{"formula": "RuB", "sg": "P-6m2", "case": "N substituting for B, 5.56% N", "xc": "BEEF-vdW", "density of states within about 0.4 eV of the Fermi level [states/eV per atom]": 0.330}
{"formula": "YNi4Sb2", "sg": "P42/mnm", "xc": "r2SCAN", "formation energy [eV/atom]": -0.41}